Q: What does SevenNet-0 (machine-learned potential) give for NaLiP2F12 in R-3m, No. 166?
A: The ΔEf is -2.68 eV atom⁻¹.

Task: estimate the r2SCAN meta-GGA result for GeAs2S2Te2 in Imm2, No. 44 (external pressure of 1 GPa).
Answer: lattice parameter along the a axis 5.398 angstrom, unit-cell parameter b 5.679 angstrom, length of lattice vector c 11.25 angstrom, mass density 5.219 g/cm^3, average distance from each atom to its closest neighbor 2.424 angstrom and minimum distance from Ge to its nearest neighbors 2.227 angstrom

Task: estimate the DFT (PBE) result for LiW2O4 in Fd-3m, No. 227 (external pressure of 6 GPa).
Answer: computed Eg 0.00 eV

Task: estimate the DFT-LDA result for CaFCl in P4/nmm.
Answer: lowest optical phonon frequency at Γ (imaginary shown as negative) 155.6 cm-1, mean high-frequency relative permittivity 3.255, zero-frequency electronic refractive index (directional average) 1.804 and birefringence Δn (ne − no) -0.034
As measured, it has a refractive index of 1.635 (rorisite, at 589 nm, along c).

Q: What does DFT (PBE) give for Ba2BiTaO6 in Pmm2, No. 25 (+3% uniaxial deformation along [001], cell otherwise fixed)?
A: The average distance from each atom to its closest neighbor is 2.141 angstrom, the minimum distance from Bi to its nearest neighbors is 2.206 angstrom and the longest Bi bond length in the first coordination shell is 2.481 angstrom.

Q: What does DFT-LDA give for ordered Sn0.75Si0.25 in P3m1, No. 156 (-2.25% uniaxial deformation along [0001], cell otherwise fixed)?
A: The electronic density of states near the Fermi level (within about 0.2 eV) is 0.097 states/eV per atom.

Task: estimate the DFT (PBEsol) result for SiGe15 in P3m1 (+1% biaxial strain in the (0001) plane).
Answer: lattice parameter along the a axis 4.044 angstrom, length of lattice vector c 26.12 angstrom, mass density 5.016 g/cm^3, average distance from each atom to its closest neighbor 2.458 angstrom, minimum distance from Si to its nearest neighbors 2.429 angstrom and longest Si bond length in the first coordination shell 2.454 angstrom

Q: What does DFT (PBE) give for alpha-CsPbI3 in Pm-3m?
A: The shear modulus (VRH average) is 6.58 GPa, the modulus of elasticity (Hill average) is 17.20 GPa, the elastic stiffness coefficient c11 is 35.02 GPa, the elastic stiffness coefficient c12 is 4.71 GPa and the elastic stiffness coefficient c44 is 3.47 GPa.